Calculated properties

amorphous SiO2 with 4.1×10¹⁴ OH/cm², reaction O-H* + Mo(C6H6)2 → O-Mo(C6H6)(C6H6·H)* at a full inhibitor layer of bis(dimethylamino)dimethylsilane (bound by SiMe2(NMe2)2 + H* → SiC4H12N* + C2H7N; 2.1 per nm²), less one molecule per cell,, 1.45 nm² supercell
functional: r2SCAN+rVV10
remark: a spectator ligand has slipped on or left its metal; one patch of a glass that a learned potential made; the reference layer relaxed to a lower form; the slab has a lower form
transition-state Bader charge of the reacting O atom: -1.45 e
transition-state Bader charge of the reacting H atom: 0.19 e
transition-state Bader charge of the reacting Mo atom: 1.18 e
transition-state Bader charge of the reacting C atom: -0.12 e